When Rb2MgGeTe4 [I-42m] (+1.6% biaxial strain in the (100) plane, other dimensions held) is calculated with PBEsol (remark: without LO-TO splitting), the maximum zone-center phonon frequency (no LO-TO splitting) is 254 cm⁻¹. When BaMgOS [P63mc] (on the lattice of BaCdOS) is calculated with PBEsol (remark: without LO-TO splitting), the maximum zone-center phonon frequency (no LO-TO splitting) is 612 cm⁻¹. When TaMoCSe2 [P3m1] is calculated with HSE06+D3(BJ) (remark: without LO-TO splitting), the maximum zone-center phonon frequency (no LO-TO splitting) is 680 cm⁻¹. When Mg2Zn2HfSnO8 [C2/m] is calculated with r2SCAN (remark: without LO-TO splitting), the maximum zone-center phonon frequency (no LO-TO splitting) is 687 cm⁻¹. When ZnAlPS [R3m] is calculated with PET-OMat-S (machine-learned potential) (remark: without LO-TO splitting), the maximum zone-center phonon frequency (no LO-TO splitting) is 440 cm⁻¹. We ran PBEsol on orthorhombic WP (under biaxial strain of +4.5% in the (001) plane) (remark: without LO-TO splitting) and found that its maximum zone-center phonon frequency (no LO-TO splitting) is 407 cm⁻¹. We ran PET-OMAD-S (machine-learned potential) on PbSnSe2 [P4/mmm] (biaxially strained by +1.6% in the (001) plane, cell otherwise fixed) (remark: without LO-TO splitting) and found that its maximum zone-center phonon frequency (no LO-TO splitting) is 91 cm⁻¹. When MgZnSiO4 [Imma] is calculated with PET-OMat-S+D3(BJ) (machine-learned potential) (remark: without LO-TO splitting), the maximum zone-center phonon frequency (no LO-TO splitting) is 775 cm⁻¹. When InGaPSb [R3m] is calculated with r2SCAN (remark: without LO-TO splitting), the maximum zone-center phonon frequency (no LO-TO splitting) is 345 cm⁻¹. We ran PET-OMat-S (machine-learned potential) on CaAuZn2Ge [I4mm] (remark: without LO-TO splitting) and found that its maximum zone-center phonon frequency (no LO-TO splitting) is 200 cm⁻¹. When PbZnSe2 [Cm] (on the lattice of CdZnSe2) is calculated with r2SCAN (remark: without LO-TO splitting), the maximum zone-center phonon frequency (no LO-TO splitting) is 263 cm⁻¹. We ran r2SCAN on Hf2TaNbGe2 [Immm] (remark: without LO-TO splitting) and found that its maximum zone-center phonon frequency (no LO-TO splitting) is 281 cm⁻¹. When In5GaAs2Sb4 [C2] (+4.5% biaxial strain in the (001) plane) is calculated with PBEsol (remark: without LO-TO splitting), the maximum zone-center phonon frequency (no LO-TO splitting) is 200 cm⁻¹. We ran SG4 on B2 PdAl [Pm-3m] (under biaxial strain of +2.4% in the (001) plane) (remark: doubtful: the k-mesh, or the interpolation on it, may be too coarse; without LO-TO splitting) and found that its maximum zone-center phonon frequency (no LO-TO splitting) is 235 cm⁻¹. We ran r2SCAN+D3(BJ) on SiSTe [R-3m] (remark: without LO-TO splitting) and found that its maximum zone-center phonon frequency (no LO-TO splitting) is 437 cm⁻¹. We ran r2SCAN on TiCu2Al [Fm-3m] (biaxially strained by +2% in the (110) plane, cell otherwise fixed) (remark: without LO-TO splitting) and found that its maximum zone-center phonon frequency (no LO-TO splitting) is 288 cm⁻¹. When Pb2MgSnTe4 [R3m] (under biaxial strain of -1% in the (11-20) plane) is calculated with PBEsol (remark: without LO-TO splitting), the maximum zone-center phonon frequency (no LO-TO splitting) is 203 cm⁻¹. When MgHg4STe4 [I-4m2] is calculated with PBEsol (remark: without LO-TO splitting), the maximum zone-center phonon frequency (no LO-TO splitting) is 267 cm⁻¹. We ran PBEsol on Mo6SiAs [Pm-3] (remark: without LO-TO splitting) and found that its maximum zone-center phonon frequency (no LO-TO splitting) is 321 cm⁻¹. When Co4Zn [I4/m] (P = 8 GPa) is calculated with PBEsol (remark: without LO-TO splitting), the maximum zone-center phonon frequency (no LO-TO splitting) is 293 cm⁻¹. When Ta5Ru [C2/m] is calculated with r2SCAN (remark: without LO-TO splitting), the maximum zone-center phonon frequency (no LO-TO splitting) is 206 cm⁻¹. When K2NaIrH6 [Fm-3m] (under biaxial strain of +1.6% in the (110) plane) is calculated with PBEsol (remark: without LO-TO splitting), the maximum zone-center phonon frequency (no LO-TO splitting) is 2019 cm⁻¹. When SbNO [P-4] is calculated with PBEsol (remark: without LO-TO splitting), the maximum zone-center phonon frequency (no LO-TO splitting) is 780 cm⁻¹. When Cu3Au2Sn [C2/m] is calculated with r2SCAN (remark: without LO-TO splitting), the maximum zone-center phonon frequency (no LO-TO splitting) is 189 cm⁻¹. When chalcopyrite MgSiP2 [I-42d] (+1% uniaxial strain along [100]) is calculated with r2SCAN (remark: without LO-TO splitting), the maximum zone-center phonon frequency (no LO-TO splitting) is 482 cm⁻¹. We ran r2SCAN on BeCd4S5 [I-4] (P = 0.5 GPa) (remark: without LO-TO splitting) and found that its maximum zone-center phonon frequency (no LO-TO splitting) is 486 cm⁻¹. We ran PET-OMat-S (machine-learned potential) on YNiGe2 [Amm2] (remark: without LO-TO splitting) and found that its maximum zone-center phonon frequency (no LO-TO splitting) is 337 cm⁻¹. We ran PBEsol on LiAgCu [Imm2] (remark: without LO-TO splitting) and found that its maximum zone-center phonon frequency (no LO-TO splitting) is 386 cm⁻¹. When Y3LuB4 [Cm] is calculated with r2SCAN (remark: without LO-TO splitting), the maximum zone-center phonon frequency (no LO-TO splitting) is 937 cm⁻¹. When HfNbCr4 [F-43m] is calculated with HSE06 (remark: without LO-TO splitting), the maximum zone-center phonon frequency (no LO-TO splitting) is 389 cm⁻¹. We ran optPBE-vdW on Ni2Ge [P63/mmc] (remark: without LO-TO splitting) and found that its maximum zone-center phonon frequency (no LO-TO splitting) is 277 cm⁻¹. We ran LDA on K2GeF2Cl4 [I4/mmm] (remark: without LO-TO splitting) and found that its maximum zone-center phonon frequency (no LO-TO splitting) is 588 cm⁻¹.